Simulation summary

Q: What does DFT-r2SCAN give for Ir_Sn in tetragonal zinc orthostannate (#91) (remark: the spin is unsure)?
A: The Ir local moment for q = 0 (PAW sphere) is 0.69 μB.

Q: What does r²SCAN-D4/SMD//B3LYP-D4 give for hydrolysis of the silicon-oxygen (Si-O) bond of the SiO2 model cluster SiF3-OSi(OH)3 in water, promoted by ethanoic acid (explicit solvation by 3 further H2O, 1 mol dm⁻³ etchant, by an associative mechanism) (remark: this method missed its lab check; the change with temperature is unreliable; a lower path may exist)?
A: The log10 of the Eyring rate constant per bond (s⁻¹) at 80 °C and 1 M etchant is 6.8.